Relaxed structures from a DFT study of CO adsorbed on Al/Co-terminated CoAl(110) precovered with 6.6 Al(CH3) per nm²

They can include metastable forms and reference structures, such as a clean host or a free molecule. Learned potentials proposed many of the starting structures, and made any amorphous part.

A slab (Al38C7Co32H18O), relaxed in rev-vdW-DF2 with the first 32 atoms held:
96
Lattice="9.8332 0 0 -3.2777 9.2708 0 0 0 25" pbc="T T F"
Al 0 0 6
Co 2.458 0 6
Al 4.917 0 6
Co 7.375 0 6
Co -0.819 2.318 6
Al 1.639 2.318 6
Co 4.097 2.318 6
Al 6.555 2.318 6
Al -1.639 4.635 6
Co 0.819 4.635 6
Al 3.278 4.635 6
Co 5.736 4.635 6
Co -2.458 6.953 6
Al 0 6.953 6
Co 2.458 6.953 6
Al 4.917 6.953 6
Co 0.819 1.159 8.007
Al 3.278 1.159 8.007
Co 5.736 1.159 8.007
Al 8.194 1.159 8.007
Al 0 3.477 8.007
Co 2.458 3.477 8.007
Al 4.917 3.477 8.007
Co 7.375 3.477 8.007
Co -0.819 5.794 8.007
Al 1.639 5.794 8.007
Co 4.097 5.794 8.007
Al 6.555 5.794 8.007
Al -1.639 8.112 8.007
Co 0.819 8.112 8.007
Al 3.278 8.112 8.007
Co 5.736 8.112 8.007
Co 2.441 0.004 10.022
Al 9.822 0.007 10.022
Co -0.82 2.328 10.035
Al 1.63 2.325 10.024
Co 4.085 2.327 10.009
Al 6.55 2.316 10
Al -1.633 4.637 10
Co 0.831 4.626 10.009
Al 3.287 4.628 10.024
Co 5.737 4.625 10.035
Co 2.475 6.948 10.022
Al 4.928 6.946 10.022
Co -2.462 6.971 10.003
Al 0.008 6.966 9.999
Al 1.631 9.258 9.998
Co 4.102 9.253 10.003
Co 5.705 1.111 11.949
Co -0.788 5.842 11.949
Al 3.288 1.149 11.974
Al 8.117 1.173 11.989
Al 1.63 5.804 11.974
Al 6.633 5.78 11.989
Al -1.656 8.128 12.029
Al 3.296 8.095 12.028
Co 0.784 1.183 12.107
Al 4.935 3.422 12.075
Al -0.018 3.531 12.076
Co 2.459 3.476 12.107
Co 7.375 3.476 12.086
Co 4.134 5.77 12.107
Co 0.82 8.112 12.11
Co 5.736 8.112 12.104
C 7.376 3.475 13.808
Al 5.03 0.107 13.924
Al -0.111 6.845 13.924
Al 9.636 0.133 13.98
Al 1.779 2.209 13.975
Al 3.14 4.742 13.976
Al 5.116 6.819 13.98
O 7.376 3.475 14.978
C 5.352 0.143 15.867
C 9.129 0.484 15.862
C 2.239 1.867 15.874
C 2.687 5.078 15.877
C 5.628 6.464 15.859
C -0.427 6.803 15.868
H 9.049 1.57 16.03
H 5.709 5.378 16.025
H 8.148 0.043 16.086
H 2.224 0.789 16.092
H 3.24 2.249 16.124
H 1.687 4.696 16.129
H 2.703 6.156 16.099
H 6.611 6.904 16.08
H 5.858 1.079 16.156
H -0.931 5.867 16.157
H -1.085 7.64 16.16
H 2.734 8.577 16.154
H 4.432 0.049 16.459
H 0.496 6.897 16.457
H 0.015 0.079 16.589
H 1.521 2.347 16.556
H 3.408 4.596 16.554
H 4.914 6.868 16.59

A slab (Al38C7Co32H18O), relaxed in rev-vdW-DF2 with the first 32 atoms held:
96
Lattice="9.8332 0 0 -3.2777 9.2708 0 0 0 25" pbc="T T F"
Al 0 0 6
Co 2.458 0 6
Al 4.917 0 6
Co 7.375 0 6
Co -0.819 2.318 6
Al 1.639 2.318 6
Co 4.097 2.318 6
Al 6.555 2.318 6
Al -1.639 4.635 6
Co 0.819 4.635 6
Al 3.278 4.635 6
Co 5.736 4.635 6
Co -2.458 6.953 6
Al 0 6.953 6
Co 2.458 6.953 6
Al 4.917 6.953 6
Co 0.819 1.159 8.007
Al 3.278 1.159 8.007
Co 5.736 1.159 8.007
Al 8.194 1.159 8.007
Al 0 3.477 8.007
Co 2.458 3.477 8.007
Al 4.917 3.477 8.007
Co 7.375 3.477 8.007
Co -0.819 5.794 8.007
Al 1.639 5.794 8.007
Co 4.097 5.794 8.007
Al 6.555 5.794 8.007
Al -1.639 8.112 8.007
Co 0.819 8.112 8.007
Al 3.278 8.112 8.007
Co 5.736 8.112 8.007
Co 2.443 0.011 10.045
Al 9.825 0.008 10.026
Al 1.629 2.324 10.025
Co 4.075 2.312 10.003
Al 6.548 2.307 9.987
Co 9.008 2.321 10.018
Al -1.631 4.647 9.988
Co 0.841 4.642 10.003
Al 3.288 4.63 10.025
Co 5.742 4.632 10.018
Co 2.474 6.942 10.045
Al 4.926 6.945 10.026
Co -2.46 6.976 10.004
Al 0.012 6.971 10.007
Co 4.1 9.248 10.004
Al 1.627 9.254 10.006
Co 5.697 1.103 11.947
Al 3.257 1.174 12.049
Al 8.114 1.173 11.985
Al 4.958 3.405 11.981
Al -0.043 3.55 11.98
Al 1.66 5.78 12.049
Al 6.638 5.779 11.984
Co -0.779 5.852 11.951
Al -1.659 8.128 12.046
Al 3.299 8.097 12.046
Co 0.767 1.198 12.134
Co 2.458 3.477 12.094
Co 7.374 3.475 12.053
Co 4.15 5.757 12.134
Co 0.821 8.114 12.121
Co 5.737 8.112 12.099
C 7.365 3.462 13.771
Al 5.012 0.128 13.931
Al -0.089 6.833 13.933
Al 9.611 0.132 13.992
Al 1.428 2.5 13.989
Al 3.482 4.461 13.989
Al 5.148 6.817 13.991
O 7.359 3.453 14.942
C 8.944 0.42 15.837
C 0.905 3.093 15.808
H -0.189 3.199 15.838
C 3.981 3.89 15.822
C 5.846 6.514 15.822
C 5.156 0.299 15.887
H 8.501 1.424 15.898
H 5.074 3.783 15.87
H 6.289 5.508 15.865
C -0.208 6.697 15.894
H 3.54 2.917 16.078
H 1.342 4.071 16.054
H 6.633 7.236 16.079
H 4.885 8.966 16.103
H 5.78 1.166 16.152
H -0.828 5.837 16.189
H -0.652 7.605 16.333
H 2.331 8.672 16.339
H 4.168 0.432 16.358
H 0.787 6.573 16.351
H -0.103 0.354 16.604
H 1.196 2.393 16.606
H 3.68 4.603 16.605
H 5.076 6.573 16.606
